Computed values

IrMgB (space group P6$_{2}$22, hexagonal) by DFT-r2SCAN (remark: metallic, and in good metals electrons carry most of the heat) → Pugh's ratio B/G 2.42, speed of sound (longitudinal) 5.48 km s⁻¹, sound velocity v$_{T}$ (shear mode) 2.83 km s⁻¹, average acoustic velocity 3.17 km s⁻¹, T$_{Debye}$ 405 K, theoretical minimum κ$_{L}$ 1.1 W/(m K)
C10H8Br2CdCl2N2 (space group P21/c) by r2SCAN+rVV10 shifted to the HSE06 gap → energy at which direct absorption first reaches 1 per micrometre 4.60 eV, calculated blueshift of the absorption onset from the bandgap 0.44 eV, energy at which direct absorption first reaches 10 per micrometre 5.01 eV, α$_{direct}$ at λ = 589 nm 0.00 per μm, limiting efficiency of a 0.5-micrometre-thick solar cell based on the direct absorption spectrum 0.0 %
OsK$_{2}$O$_{3}$ (space group P6$_{3}$/m, hexagonal) by r2SCAN shifted to the HSE06 gap → energy at which direct absorption first reaches 1 per micrometre 3.24 eV, calculated blueshift of the absorption onset from the bandgap 0.02 eV, energy at which direct absorption first reaches 10 per micrometre 5.91 eV, α$_{direct}$ at λ = 589 nm 0.00 per μm, limiting efficiency of a 0.5-micrometre-thick solar cell based on the direct absorption spectrum 0.7 %
Cs3Dy2TmSe6 (space group C2/m) by r2SCAN+rVV10 → hole effective mass along a 0.54 m_e, m$_{h}$* along b 0.54 m_e, effective hole mass along the ab-plane normal 4.0 m_e
NbMg$_{14}$Sb (space group Amm2, orthorhombic) by DFT-r2SCAN → D(E$_{F}$) with spin-orbit interaction 0.40 per eV per atom
Ni$_{4}$FeHf (space group F$\bar{4}$3m, cubic) by DFT-r2SCAN → D(E$_{F}$) with spin-orbit interaction 0.44 per eV per atom, E$_{coh}$ with spin-orbit coupling 5.10 eV atom⁻¹
K2LiVAs2 (space group Ibam) by r2SCAN+rVV10 → V–As nearest-neighbor distance 2.50 Å, Li–As nearest-neighbor distance 2.69 Å, K–Li nearest-neighbor distance 3.34 Å
Ti2Nb3Al4 (space group C2/m) by DFT-r2SCAN → N_3d(E$_{F}$) of Ti in states/(eV·Ti atom) 0.95, N_4d(E$_{F}$) of Nb in states/(eV·Nb atom) 0.60, N_3p(E$_{F}$) of Al in states/(eV·Al atom) 0.17
PbCl3 (space group Pmmn) by DFT-HSE06 → calculated band gap 0.00 eV
In$_{2}$Pd$_{3}$Y (space group P$\bar{3}$m1, trigonal) by DFT-r2SCAN → wavelength at the reflectance minimum 450 nm, minimum reflectance of the dip 33 %
AgLaSe$_{2}$ (space group Cc, monoclinic) by r2SCAN+rVV10 shifted to the HSE06 gap → calculated blueshift of the absorption onset from the bandgap 0.71 eV, energy at which direct absorption first reaches 10 per micrometre 3.12 eV, α$_{direct}$ at λ = 589 nm 0.00 per μm, limiting efficiency of a 0.5-micrometre-thick solar cell based on the direct absorption spectrum 5.7 %
AlFe$_{14}$Ti (space group Cmmm, orthorhombic) by DFT-r2SCAN → local magnetic moment on Ti -1.03 μB, local magnetic moment on Al -0.13 μB
SnLa$_{4}$AsSe$_{2}$ (space group P2/m, monoclinic) by r2SCAN+rVV10 → imaginary part of the interband dielectric function at 3 eV 7.8, imaginary part of the interband dielectric function at 5 eV 7.7
Sn$_{3}$Au$_{2}$Sc$_{3}$ (space group P$\bar{6}$2m, hexagonal) by DFT-r2SCAN → real part of the relative permittivity at 633 nm -3.4, ε″(633 nm) 21
GdNaCs$_{2}$At$_{6}$ (space group Fm$\bar{3}$m, cubic) by r2SCAN+rVV10 → electron DOS mass m$_{de}$ 25 m_e, N$_{C}$ (300 K) 3.2e+21 cm^-3, splitting between the lowest CB and the next like-spin CB 0.04 eV, energy separation to the opposite-spin conduction band minimum 0.70 eV, hole effective mass m$_{h}$* 1.1 m_e, hole DOS effective mass 4.1 m_e
ScCe$_{3}$O$_{4}$Br$_{4}$ (space group Amm2, orthorhombic) by r2SCAN+rVV10 shifted to the HSE06 gap → zero-frequency electronic refractive index 1.96, high-frequency dielectric constant 3.83, RI at 589 nm 1.99, Δn(λ → ∞) 0.080, double refraction for 589 nm light 0.084, Abbe number (ν$_{d}$) 43
CsNpVO6 (space group Imma) by r2SCAN shifted to the HSE06 gap → calculated blueshift of the absorption onset from the bandgap 0.70 eV, energy at which direct absorption first reaches 10 per micrometre 2.93 eV, α$_{direct}$ at λ = 589 nm 0.0064 per μm, limiting efficiency of a 0.5-micrometre-thick solar cell based on the direct absorption spectrum 9.3 %
Sr$_{3}$SiH$_{2}$ (space group Cmcm, orthorhombic) by r2SCAN+rVV10 shifted to the HSE06 gap → calculated blueshift of the absorption onset from the bandgap 0.13 eV, energy at which direct absorption first reaches 10 per micrometre 1.60 eV, α$_{direct}$ at λ = 589 nm 53 per μm, limiting efficiency of a 0.5-micrometre-thick solar cell based on the direct absorption spectrum 23.1 %
TaTiNiO$_{6}$ (space group P4$_{2}$nm, tetragonal) by r2SCAN+U → magnetic moment per atom 0.00 μB per atom
SrRuRhAs2 (space group I-4m2) by DFT-r2SCAN (remark: metallic, and in good metals electrons carry most of the heat) → electronic thermal conductivity from the Wiedemann–Franz law at 300 K 17 W/(m K), Pugh's ratio B/G 2.29, speed of sound (longitudinal) 4.36 km s⁻¹, sound velocity v$_{T}$ (shear mode) 2.29 km s⁻¹, average acoustic velocity 2.56 km s⁻¹, T$_{Debye}$ 281 K, theoretical minimum κ$_{L}$ 0.67 W/(m K)
AlRu$_{5}$Mg$_{2}$B$_{2}$ (space group P4/mbm, tetragonal) by DFT-r2SCAN → average Bader charge of Mg 1.62 e, average Bader charge of Ru -0.92 e, average Bader charge of Al 1.87 e, average Bader charge of B -0.26 e
Ni2BiTe (space group Pbcm) by DFT-r2SCAN → formation energy -0.08 eV atom⁻¹
Ag$_{6}$Pd$_{5}$ (space group C2/m, monoclinic) by DFT-r2SCAN → real part of the relative permittivity at 633 nm -6.0, ε″(633 nm) 16
TiLaRbS$_{4}$ (space group P2$_{1}$/m, monoclinic) by r2SCAN+rVV10 shifted to the HSE06 gap → energy at which direct absorption first reaches 1 per micrometre 3.33 eV, calculated blueshift of the absorption onset from the bandgap 0.20 eV, energy at which direct absorption first reaches 10 per micrometre 3.53 eV, α$_{direct}$ at λ = 589 nm 0.00 per μm, limiting efficiency of a 0.5-micrometre-thick solar cell based on the direct absorption spectrum 2.1 %